Calculations on In3GaAlAs5 (space group R3m) with r²SCAN yield a hole mass (harmonic mean over directions) of 0.078 m_e.
Calculations on Cd2HfO4 (space group Cmmm) with GGA-PBEsol (remark: doubtful) yield a hole mass (harmonic mean over directions) of 1.710 m_e.